First-principles data

DFT-PBEsol predicts that hexagonal La3IrNi2Zn3 (P-62m, No. 189) (remark: without LO-TO splitting) has a highest zone-center phonon frequency of 182 cm-1. PET-MAD-S 1.6 (machine-learned potential) gives orthorhombic Ag2AsSe3 (Imm2, No. 44) (remark: without LO-TO splitting) a highest zone-center phonon frequency of 254 cm-1.